## layered hexagonal AlN co-doped with 16.7 cat% Zn and 16.7 cat% Si, held flat, Al32Zn8Si8N48 SQS supercell, one configuration, coherent with wurtzite (0001) at +3% biaxial strain
r²SCAN+rVV10 results
remark: not checked against measurements
a: 3.191 Å
unit-cell parameter c: 4.354 Å

## GaAs, Si–Si complex (Si(As)–Si(Ga)), lowest formation energy configuration for each q
r2SCAN meta-GGA results
lowest eigenvalue of the elastic dipole tensor in charge state 0 (positive for lattice expansion): -2.4 eV
intermediate eigenvalue of the elastic dipole tensor in charge state 0 (positive for lattice expansion): -2.1 eV
elastic dipole tensor, max. principal value (q = 0, > 0 for expansion): -2.1 eV

## an S vacancy with added Cl near the interface of amorphous SiO2 on monolayer MoS2, 1.5 Å into the monolayer MoS2 from interface 1
HISS results
remark: one site in one model; shallow levels aren't counted
stable charge q (EF at the ML MoS2 VBM): 1 e
net charge of the most stable defect state when the Fermi level is aligned with the CBM of the MoS2 monolayer: -1 e

## a-GaZnO (Ga:Zn = 1:2), Ga atom (with a share of the trapped electrons; neighbours O at 1.90, 1.93, 2.16 and 2.19 Å; nearest metal Zn at 2.78 Å; 1.78 Å from the defect) at an O vacancy with one H 2.4 Å away (charge -1; as H on metal; the missing O was bonded to 1 Ga and 3 Zn; the metals nearest to the vacant site are Zn at 1.6 Å, Ga at 1.8 Å, Zn at 2.0 Å, Zn at 2.5 Å and Zn at 3.5 Å)
r²SCAN ΔSCF results
remark: not checked against measurements; a learned potential made the glass; metals trap two of the electrons, and in HSE06 such forms are almost never as stable as charge +1; without the cell's charged background, about 0.2 eV higher per unit of positive charge
Ga 2p core-level shift (CLS) from the mean Ga binding energy in the pristine film: -0.24 eV